Computed values

| Crystal | Symmetry | Case | experiment | Functional | Vacuum work function [eV] |
|---|---|---|---|---|---|
| ScMo5 | Cmmm | (100) surface, 11.1 Å film | - | DFT-LDA | 4.23 |
| Cu3NiPt2 | I4_1/amd, no. 141 | (001)-oriented surface, 16.5 Å thick layer | - | r²SCAN | 5.26 |
| Mo | Pm-3n, no. 223 | (001)-oriented surface, 10.6 Å thick layer | Mo (Im-3m): work function = 4.5 eV (single crystal, (001) face, thermionic emission) | GGA-PBEsol | 4.20 |
| InMo3S3 | P6_3/m, no. 176 | (0001)-oriented surface, 6.6 Å thick layer | - | DFT-LDA | 4.79 |
| PtBaSi3 | I4mm, no. 107 | (100)-oriented surface, 11.0 Å thick layer | - | r²SCAN | 3.54 |
| ZnAg2CaF8 | C2/m, no. 12 | (010)-oriented surface, 10.3 Å thick layer | - | HSE | 7.68 |
| Au3Ag6In2 | - | (001) film, about 10 Å thick (on the ordered crystal's own axes) | - | mBEEF | 4.29 |
| Au4PtY5 | P4/mmm, no. 123 | (101)-oriented surface, 6.9 Å thick layer | - | GGA-PBEsol | 3.49 |
| Cu8Si | I4/mmm | (100) surface, 11.3 Å film | - | r²SCAN | 4.39 |
| Zn4Cu2Mg | R-3m, no. 166 | (0001)-oriented surface, 12.4 Å thick layer | - | r²SCAN | 3.95 |
| MoSTe | - | Re dopant on a Mo site (8-fold site) in a sheet, 1 of 12 replaced | - | r2SCAN+rVV10 | 4.21 |
| PdPt | P-6m2, no. 187 | (11-20)-oriented surface, 9.5 Å thick layer | - | DFT-LDA | 5.41 |